{"compound": "gas-phase abstraction Ru(PhEt)(chd) + H → Ru(cyclo[CH2CHCHCHCHCH])(PhEt) + H2", "system": "PhEt: ethylbenzene, chd: 1,3-cyclohexadiene", "method": "transition-state theory with Eckart tunneling on ωB97M-V//ωB97X-D3(BJ)", "remark": "not checked against measurements", "log10 k at 100 °C (high-pressure limit, k in cm³ molecule⁻¹ s⁻¹)": -13.0, "log10 k at 200 °C (high-pressure limit, k in cm³ molecule⁻¹ s⁻¹)": -12.6, "log10 k at 300 °C (high-pressure limit, k in cm³ molecule⁻¹ s⁻¹)": -12.3, "log10 k at 400 °C (high-pressure limit, k in cm³ molecule⁻¹ s⁻¹)": -12.0}
{"compound": "the gas-phase reaction Si(CH3)3(OCH3) + HOSiH2OSiH2OH → Si(CH3)3(OSiH2OSiH2OH) + CH3OH", "system": "path: proton relay through the neighboring OH; second reactant: a molecular model of a pair of neighbouring silanols; surface modeled: silica", "method": "transition-state theory with Eckart tunneling on PW6B95-D3(BJ)//ωB97X-D3(BJ)", "remark": "not checked against measurements; the direct proton transfer may be lower", "log10 k at 100 °C (high-pressure limit, k in cm³ molecule⁻¹ s⁻¹)": -34.3, "log10 k at 200 °C (high-pressure limit, k in cm³ molecule⁻¹ s⁻¹)": -30.8, "log10 k at 300 °C (high-pressure limit, k in cm³ molecule⁻¹ s⁻¹)": -28.5, "log10 k at 400 °C (high-pressure limit, k in cm³ molecule⁻¹ s⁻¹)": -26.9}
{"compound": "the gas-phase reaction MoOF4 + B(OH)(OSiH3)2 → Mo(OB(OSiH3)2)(OH)F4", "system": "second reactant: a molecular model of boron's hydroxyl; surface modeled: silica", "method": "transition-state theory with Eckart tunneling on PW6B95-D3(BJ)//ωB97X-D3(BJ) (ωB97X-V for some structures)", "remark": "not checked against measurements", "log10 k at 100 °C (high-pressure limit, k in cm³ molecule⁻¹ s⁻¹)": -30.2, "log10 k at 200 °C (high-pressure limit, k in cm³ molecule⁻¹ s⁻¹)": -27.2, "log10 k at 300 °C (high-pressure limit, k in cm³ molecule⁻¹ s⁻¹)": -25.1, "log10 k at 400 °C (high-pressure limit, k in cm³ molecule⁻¹ s⁻¹)": -23.7}
{"compound": "gas-phase abstraction Ti(N(CH3)2)4 + CH3 → Ti(CH3NCH2)(N(CH3)2)3 + CH4", "method": "transition-state theory with Eckart tunneling on PBE0-D3(BJ)//ωB97X-D3(BJ)", "remark": "not checked against measurements", "log10 k at 100 °C (high-pressure limit, k in cm³ molecule⁻¹ s⁻¹)": -14.5, "log10 k at 200 °C (high-pressure limit, k in cm³ molecule⁻¹ s⁻¹)": -14.2, "log10 k at 300 °C (high-pressure limit, k in cm³ molecule⁻¹ s⁻¹)": -13.9, "log10 k at 400 °C (high-pressure limit, k in cm³ molecule⁻¹ s⁻¹)": -13.7}
{"compound": "homogeneous gas-phase protolytic reaction between SiH2I2 and HCOOH producing SiHI2OCHO and H2", "method": "transition-state theory with Eckart tunneling on PBE0-D3(BJ)//ωB97X-D3(BJ)", "remark": "the same calculation in ωB97M-V missed its lab check on rates", "log10 k at 100 °C (high-pressure limit, k in cm³ molecule⁻¹ s⁻¹)": -25.5, "log10 k at 200 °C (high-pressure limit, k in cm³ molecule⁻¹ s⁻¹)": -23.3, "log10 k at 300 °C (high-pressure limit, k in cm³ molecule⁻¹ s⁻¹)": -21.9, "log10 k at 400 °C (high-pressure limit, k in cm³ molecule⁻¹ s⁻¹)": -20.8}
{"compound": "gas-phase ligand exchange between WO2Cl2 and AlH3 to form WH(O)2Cl and AlH2Cl", "method": "transition-state theory with Eckart tunneling on PBE0-D3(BJ)//ωB97X-D3(BJ)", "remark": "not checked against measurements; in ωB97M-V at 300 °C it's limited by collisions, so only an upper bound; overstated, as the saddle lies below the reactants", "log10 k at 100 °C (high-pressure limit, k in cm³ molecule⁻¹ s⁻¹)": -9.4, "log10 k at 200 °C (high-pressure limit, k in cm³ molecule⁻¹ s⁻¹)": -9.3, "log10 k at 300 °C (high-pressure limit, k in cm³ molecule⁻¹ s⁻¹)": -9.3, "log10 k at 400 °C (high-pressure limit, k in cm³ molecule⁻¹ s⁻¹)": -9.3}
{"compound": "gas-phase oxidative addition of H2O to RhCl(PF3)2 to form RhH(OH)Cl(PF3)2", "method": "transition-state theory with Eckart tunneling on CCSD(T)//ωB97X-D3(BJ)", "remark": "the same calculation in ωB97M-V missed its lab check on rates; may be far slower at low pressure; its basis overbinds saddles with such heavy atoms, so the barrier is probably too low", "log10 k at 100 °C (high-pressure limit, k in cm³ molecule⁻¹ s⁻¹)": -23.3, "log10 k at 200 °C (high-pressure limit, k in cm³ molecule⁻¹ s⁻¹)": -21.2, "log10 k at 300 °C (high-pressure limit, k in cm³ molecule⁻¹ s⁻¹)": -19.9, "log10 k at 400 °C (high-pressure limit, k in cm³ molecule⁻¹ s⁻¹)": -18.9}
{"compound": "gas-phase ligand exchange between Ti(CH3)Cl3 and SiH2Cl2 to form TiCl4 and SiH2ClCH3", "method": "transition-state theory with Eckart tunneling on CCSD(T)//ωB97X-D3(BJ)", "remark": "not checked against measurements; its basis overbinds saddles with such heavy atoms, so the barrier is probably too low", "log10 k at 100 °C (high-pressure limit, k in cm³ molecule⁻¹ s⁻¹)": -32.3, "log10 k at 200 °C (high-pressure limit, k in cm³ molecule⁻¹ s⁻¹)": -28.9, "log10 k at 300 °C (high-pressure limit, k in cm³ molecule⁻¹ s⁻¹)": -26.7, "log10 k at 400 °C (high-pressure limit, k in cm³ molecule⁻¹ s⁻¹)": -25.0}
{"compound": "gas-phase reaction MoCl5 + Si(OH)(OSiH3)3 → Mo(OSi(OSiH3)3)Cl4 + HCl", "system": "second reactant: a molecular model of a lone silanol; surface modeled: silica", "method": "transition-state theory with Eckart tunneling on r²SCAN-D4//ωB97X-D3(BJ)", "remark": "not checked against measurements", "log10 k at 100 °C (high-pressure limit, k in cm³ molecule⁻¹ s⁻¹)": -16.5, "log10 k at 200 °C (high-pressure limit, k in cm³ molecule⁻¹ s⁻¹)": -16.6, "log10 k at 300 °C (high-pressure limit, k in cm³ molecule⁻¹ s⁻¹)": -16.6, "log10 k at 400 °C (high-pressure limit, k in cm³ molecule⁻¹ s⁻¹)": -16.6}
{"compound": "formation of RuO3(SiH2ClO)Cl from RuO4 and SiH2Cl2 via gas-phase addition", "method": "transition-state theory with Eckart tunneling on ωB97M-V//ωB97X-D3(BJ)", "remark": "not checked against measurements; may be far slower at low pressure", "log10 k at 100 °C (high-pressure limit, k in cm³ molecule⁻¹ s⁻¹)": -30.7, "log10 k at 200 °C (high-pressure limit, k in cm³ molecule⁻¹ s⁻¹)": -27.2, "log10 k at 300 °C (high-pressure limit, k in cm³ molecule⁻¹ s⁻¹)": -24.8, "log10 k at 400 °C (high-pressure limit, k in cm³ molecule⁻¹ s⁻¹)": -23.1}
{"compound": "gas-phase protolysis Pt(MeCp)(CH3)3 + HCl → Pt(MeCp)(CH3)2Cl + CH4", "method": "transition-state theory with Eckart tunneling on r²SCAN-D4//ωB97X-D3(BJ)", "remark": "the same calculation in ωB97M-V missed its lab check on rates", "log10 k at 100 °C (high-pressure limit, k in cm³ molecule⁻¹ s⁻¹)": -28.2, "log10 k at 200 °C (high-pressure limit, k in cm³ molecule⁻¹ s⁻¹)": -25.1, "log10 k at 300 °C (high-pressure limit, k in cm³ molecule⁻¹ s⁻¹)": -23.1, "log10 k at 400 °C (high-pressure limit, k in cm³ molecule⁻¹ s⁻¹)": -21.7}
{"compound": "gas-phase ligand exchange between MoO2I2 and SiH2Cl2 to form MoH(O)2I and SiHCl2I", "method": "transition-state theory with Eckart tunneling on PBE0-D3(BJ)//ωB97X-D3(BJ)", "remark": "not checked against measurements", "log10 k at 100 °C (high-pressure limit, k in cm³ molecule⁻¹ s⁻¹)": -28.9, "log10 k at 200 °C (high-pressure limit, k in cm³ molecule⁻¹ s⁻¹)": -26.1, "log10 k at 300 °C (high-pressure limit, k in cm³ molecule⁻¹ s⁻¹)": -24.2, "log10 k at 400 °C (high-pressure limit, k in cm³ molecule⁻¹ s⁻¹)": -22.9}
{"compound": "gas-phase ligand exchange between AlF3 and SiH2Cl2 to form AlClF2 and SiH2ClF", "method": "transition-state theory with Eckart tunneling on PW6B95-D3(BJ)//ωB97X-D3(BJ)", "remark": "not checked against measurements; overstated, as the saddle lies below the reactants", "log10 k at 100 °C (high-pressure limit, k in cm³ molecule⁻¹ s⁻¹)": -11.7, "log10 k at 200 °C (high-pressure limit, k in cm³ molecule⁻¹ s⁻¹)": -12.3, "log10 k at 300 °C (high-pressure limit, k in cm³ molecule⁻¹ s⁻¹)": -12.6, "log10 k at 400 °C (high-pressure limit, k in cm³ molecule⁻¹ s⁻¹)": -12.7}
{"compound": "homogeneous gas-phase protolytic reaction between SiH2Cl2 and H2O2 producing SiH2ClOOH and HCl", "method": "transition-state theory with Eckart tunneling on PW6B95-D3(BJ)//ωB97X-D3(BJ)", "remark": "the same calculation in ωB97M-V missed its lab check on rates; part of the path wasn't followed, so the barrier may be higher", "log10 k at 100 °C (high-pressure limit, k in cm³ molecule⁻¹ s⁻¹)": -23.9, "log10 k at 200 °C (high-pressure limit, k in cm³ molecule⁻¹ s⁻¹)": -21.8, "log10 k at 300 °C (high-pressure limit, k in cm³ molecule⁻¹ s⁻¹)": -20.4, "log10 k at 400 °C (high-pressure limit, k in cm³ molecule⁻¹ s⁻¹)": -19.4}
{"compound": "gas-phase abstraction Ru(EtCp)2 + CH3 → Ru(cyclo[C(CH2CH2)CHCHCHCH])(EtCp) + CH4", "method": "transition-state theory with Eckart tunneling on PW6B95-D3(BJ)//ωB97X-D3(BJ)", "remark": "not checked against measurements", "log10 k at 100 °C (high-pressure limit, k in cm³ molecule⁻¹ s⁻¹)": -18.4, "log10 k at 200 °C (high-pressure limit, k in cm³ molecule⁻¹ s⁻¹)": -17.5, "log10 k at 300 °C (high-pressure limit, k in cm³ molecule⁻¹ s⁻¹)": -16.7, "log10 k at 400 °C (high-pressure limit, k in cm³ molecule⁻¹ s⁻¹)": -16.2}
{"compound": "SiH3CH3 + OH → SiH3CH2 + H2O (abstraction, gas phase)", "method": "transition-state theory with Eckart tunneling on ωB97M-V//ωB97X-D3(BJ)", "log10 k at 100 °C (high-pressure limit, k in cm³ molecule⁻¹ s⁻¹)": -12.5, "log10 k at 200 °C (high-pressure limit, k in cm³ molecule⁻¹ s⁻¹)": -12.3, "log10 k at 300 °C (high-pressure limit, k in cm³ molecule⁻¹ s⁻¹)": -12.1, "log10 k at 400 °C (high-pressure limit, k in cm³ molecule⁻¹ s⁻¹)": -12.0}
{"compound": "gas-phase silyl group transfer between MoCl4 and SiH2Cl2 producing Mo(SiHCl2)Cl3 and HCl", "method": "transition-state theory with Eckart tunneling on r²SCAN-D4//ωB97X-D3(BJ) (ωB97X-V for some structures)", "remark": "not checked against measurements", "log10 k at 100 °C (high-pressure limit, k in cm³ molecule⁻¹ s⁻¹)": -31.7, "log10 k at 200 °C (high-pressure limit, k in cm³ molecule⁻¹ s⁻¹)": -28.0, "log10 k at 300 °C (high-pressure limit, k in cm³ molecule⁻¹ s⁻¹)": -25.5, "log10 k at 400 °C (high-pressure limit, k in cm³ molecule⁻¹ s⁻¹)": -23.7}
{"compound": "the gas-phase abstraction Ru(dmpd)2 + CH3 → Ru(CH3C(CH2)CHC(CH2)CH2)(dmpd) + CH4", "system": "dmpd: 2,4-dimethylpentadienyl", "method": "transition-state theory with Eckart tunneling on r²SCAN-D4//ωB97X-D3(BJ)", "remark": "not checked against measurements", "log10 k at 100 °C (high-pressure limit, k in cm³ molecule⁻¹ s⁻¹)": -15.6, "log10 k at 200 °C (high-pressure limit, k in cm³ molecule⁻¹ s⁻¹)": -15.2, "log10 k at 300 °C (high-pressure limit, k in cm³ molecule⁻¹ s⁻¹)": -14.8, "log10 k at 400 °C (high-pressure limit, k in cm³ molecule⁻¹ s⁻¹)": -14.5}
{"compound": "gas-phase reaction CoCp(CO) + cyclo[NHSiH2NHSiH2] → CoH(cyclo[NSiH2NHSiH2])Cp(CO)", "system": "second reactant: a molecular model of a silazane ring of two Si; surface modeled: silicon nitride", "method": "transition-state theory with Eckart tunneling on PBE0-D3(BJ)//ωB97X-D3(BJ)", "remark": "not checked against measurements; a structure keeps a stray imaginary mode; needs a change of spin, so may be far slower", "decadic logarithm of the infinite-pressure rate coefficient in cm³ s⁻¹ molecule⁻¹ for the singlet route at 100 °C": -27.1, "decadic logarithm of the infinite-pressure rate coefficient in cm³ s⁻¹ molecule⁻¹ for the singlet route at 200 °C": -24.8, "decadic logarithm of the infinite-pressure rate coefficient in cm³ s⁻¹ molecule⁻¹ for the singlet route at 300 °C": -23.2, "decadic logarithm of the infinite-pressure rate coefficient in cm³ s⁻¹ molecule⁻¹ for the singlet route at 400 °C": -22.1}
{"compound": "the gas-phase reaction Ru(C2H5)Cp(CO)2 + SiH(NH2)3 → RuHCp(CO)2 + Si(NH2)3(CH2CH3)", "system": "second reactant: a molecular model of a hydride on nitride; surface modeled: silicon nitride", "method": "transition-state theory with Eckart tunneling on PW6B95-D3(BJ)//ωB97X-D3(BJ)", "remark": "not checked against measurements; part of the path wasn't followed, so the barrier may be higher", "log10 k at 100 °C (high-pressure limit, k in cm³ molecule⁻¹ s⁻¹)": -40.1, "log10 k at 200 °C (high-pressure limit, k in cm³ molecule⁻¹ s⁻¹)": -35.0, "log10 k at 300 °C (high-pressure limit, k in cm³ molecule⁻¹ s⁻¹)": -31.6, "log10 k at 400 °C (high-pressure limit, k in cm³ molecule⁻¹ s⁻¹)": -29.2}
{"compound": "the gas-phase reaction Zr(N(CH3)2)4 + Si(NH2)4 → Zr(NHSi(NH2)3)(N(CH3)2)3 + HN(CH3)2", "system": "second reactant: a molecular model of an amino group; surface modeled: silicon nitride", "method": "transition-state theory with Eckart tunneling on PW6B95-D3(BJ)//ωB97X-D3(BJ)", "remark": "not checked against measurements; another of the model's groups binds in the highest saddle, which may lie too low; overstated, as the saddle lies below the reactants", "log10 k at 100 °C (high-pressure limit, k in cm³ molecule⁻¹ s⁻¹)": -14.2, "log10 k at 200 °C (high-pressure limit, k in cm³ molecule⁻¹ s⁻¹)": -14.6, "log10 k at 300 °C (high-pressure limit, k in cm³ molecule⁻¹ s⁻¹)": -14.8, "log10 k at 400 °C (high-pressure limit, k in cm³ molecule⁻¹ s⁻¹)": -15.0}
{"compound": "the gas-phase protolysis Zn(C2H5)2 + HI → Zn(C2H5)I + C2H6", "method": "transition-state theory with Eckart tunneling on r²SCAN-D4//ωB97X-D3(BJ)", "remark": "the same calculation in ωB97M-V missed its lab check on rates", "log10 k at 100 °C (high-pressure limit, k in cm³ molecule⁻¹ s⁻¹)": -13.2, "log10 k at 200 °C (high-pressure limit, k in cm³ molecule⁻¹ s⁻¹)": -13.2, "log10 k at 300 °C (high-pressure limit, k in cm³ molecule⁻¹ s⁻¹)": -13.2, "log10 k at 400 °C (high-pressure limit, k in cm³ molecule⁻¹ s⁻¹)": -13.2}
{"compound": "gas-phase reaction of Ru(dmbd)(CO)2 with CH4 yielding RuH(dmbd)(CH3)(CO)2 via oxidative addition", "system": "dmbd: 2,3-dimethylbutadiene", "method": "transition-state theory with Eckart tunneling on r²SCAN-D4//ωB97X-D3(BJ)", "remark": "the same calculation in ωB97M-V missed its lab check on rates; may be far slower at low pressure", "log10 k at 100 °C (high-pressure limit, k in cm³ molecule⁻¹ s⁻¹)": -21.8, "log10 k at 200 °C (high-pressure limit, k in cm³ molecule⁻¹ s⁻¹)": -20.1, "log10 k at 300 °C (high-pressure limit, k in cm³ molecule⁻¹ s⁻¹)": -18.8, "log10 k at 400 °C (high-pressure limit, k in cm³ molecule⁻¹ s⁻¹)": -17.9}
{"compound": "the gas-phase addition WO2Cl2 + HCl → WO(OH)Cl3", "method": "transition-state theory with Eckart tunneling on CCSD(T)//ωB97X-D3(BJ)", "remark": "not checked against measurements; part of the path wasn't followed, so the barrier may be higher; may be far slower at low pressure; its basis overbinds saddles with such heavy atoms, so the barrier is probably too low", "log10 k at 100 °C (high-pressure limit, k in cm³ molecule⁻¹ s⁻¹)": -19.6, "log10 k at 200 °C (high-pressure limit, k in cm³ molecule⁻¹ s⁻¹)": -18.3, "log10 k at 300 °C (high-pressure limit, k in cm³ molecule⁻¹ s⁻¹)": -17.4, "log10 k at 400 °C (high-pressure limit, k in cm³ molecule⁻¹ s⁻¹)": -16.8}